Calculated properties

Within r2SCAN meta-GGA, MoZn₉ [R3m, no. 160] is found to have a crystallographic density Dx of 7.96 g/cm^3, a cohesive energy of 1.84 eV atom⁻¹ and a D(EF) of 0.334 per eV per atom.

monoclinic Nb₆C₅ was studied in r2SCAN, for the best-conducting or the mean polarisation (remark: above a zero of ε1 at 0.99 eV that is too damped to count), where its first plasmon energy Ep (best-conducting or mean polarisation) equals 23.03 eV.

Within r2SCAN meta-GGA, SrMg₂Pd₂ [I4/mmm, no. 139] is found to have a width of the spectral range with hyperbolic behavior of 0.00 eV, a C* (CIE L*C*h) of 10, a perceptual lightness L* of 84, a CIELAB red–green component of 2, a b* value of 10 and a lowest principal plasma energy of 5.09 eV.

Within r2SCAN meta-GGA, Li2NiRu3Si2 [R3m] is found to have a mean atomic volume of 12 A^3/atom.

ordered SrGeSe₀.₅S₁.₅ [Cc, no. 9] was studied in r2SCAN meta-GGA, where its crystallographic density Dx equals 4.17 g/cm^3, its energy relative to competing phases equals 37 meV atom⁻¹ and its cohesive energy equals 4.21 eV atom⁻¹.

Within r2SCAN meta-GGA, PtBe [P2₁3, no. 198] is found to have a formation energy per atom of -0.7 eV atom⁻¹.

Within r2SCAN+rVV10, for the best-conducting or the mean polarisation, BaMg4Hg5 [R-3m] is found to have a first plasmon energy Ep (best-conducting or mean polarisation) of 8.50 eV.

Within r2SCAN meta-GGA, Rb₂LiTeI [P4/nmm, no. 129] is found to have a formation energy per atom of -1.4 eV atom⁻¹.

CsLiHgS₂ [P3m1, no. 156] was studied in r2SCAN+rVV10, where its net magnetization equals 0.0 μB/atom.

Ti3NbCN3 [R3m] was studied in linear response in PBEsol, where its total EPC strength equals 0.66.

Within r2SCAN+rVV10, In₂TeSe₂ [R3m, no. 160] is found to have a formation energy per atom of -0.5 eV atom⁻¹.

Within PBEsol, with HSE06's band energies, Mg₃(BO₃)₂ [Pnnm, no. 58] (carriers: electrons) is found to have an electron mobility along the highest-mobility axis (full matrix elements) of 150 cm²/(V s), a weighted electron mobility μ(m*_DOS/me)^(3/2) of 38 cm²/(V s), a momentum relaxation time τm of electrons of 32 fs, a magnitude of the Seebeck coefficient at an electron concentration of 10¹⁸ cm⁻³ in that model of 340 μV/K, an acoustic-mode share of the resistance to electron transport, to the nearest 5 percent of 5 % and an electron density-of-states effective mass (HSE06) of 0.45 m₀.

Within r2SCAN+rVV10, LiTa₂S₄ [P-3m1, no. 164] is found to have a mean atomic volume of 17 A^3/atom.

LuAl₃C₃ [P6₃/mmc, no. 194] was studied in r2SCAN+rVV10, where its mh* along the heaviest direction equals 1.03 m₀, its energy separation between the highest and second-highest valence bands at the VBM k-point equals 0.30 eV, its smallest vertical gap to the next band up among states near the conduction band edge equals 0.17 eV, its minimum splitting between the top two valence bands near the VBM equals 0.21 eV, its average effective mass of the heavier carrier equals 0.36 m₀ and its electron–hole directional contrast equals 16.1.

TaBeB [I4₁md, no. 109] was studied in r2SCAN meta-GGA, where its bulk resistivity at room temperature equals 10 μΩ cm.

LuCo4B4 [P42/nmc] was studied in r2SCAN meta-GGA, where its mean atomic volume equals 9 A^3/atom.

Sr₂InI₄Br [I4/mcm, no. 140] was studied in r2SCAN+rVV10, where its mean atomic volume equals 37 A^3/atom.

Within r2SCAN+rVV10, NaMo₂P₄H [P2₁/m, no. 11] is found to have a low-frequency dielectric constant of 20.

BiTaO₄ [C2/c, no. 15] (temperature: 300) was studied in DFT (PBEsol), where its κL in the highest-conductivity direction (BTE, PBEsol, 300 K) equals 3.86 W/mK, its lowest directional κL at 300 K from the PBEsol phonon Boltzmann transport equation equals 2.33 W/mK, its ratio of κph in the most conductive direction to that in the least conductive (300 K, Boltzmann equation, PBEsol) equals 1.65, its average lattice thermal conductivity of the isotopically pure crystal at 300 K (BTE, PBEsol) equals 2.86 W/mK, its mean relative phonon linewidth Γ/ω (PBEsol, 300 K) equals 3.7 % and its PBEsol BTE phonon MFP at 50% thermal conductivity accumulation at 300 K equals 14.3 nm.

Within r2SCAN with the coupling to phonons, SrRhH₃ [Pm-3m, no. 221] is found to have a γ (r2SCAN) of 2.56 mJ/(mol K²).

Within r2SCAN+rVV10, for the best-conducting or the mean polarisation, ZrGa₂ [Cmmm, no. 65] (remark: above a zero of ε1 at 1.34 eV that is too damped to count) is found to have a first plasmon energy Ep (best-conducting or mean polarisation) of 15.61 eV.

Within HSE06 hybrid DFT, LiMg2SbTe [P3m1] is found to have a theoretical band gap Eg of 1.6 eV.

Pb₂SnF₆ [P2/c, no. 13] was studied in r2SCAN meta-GGA, where its mean atomic volume equals 17 A^3/atom.

Tl₂Mo₂O₇ [P-1, no. 2] was studied in G0W0 with spin-orbit coupling, where its theoretical band gap Eg equals 4.3 eV.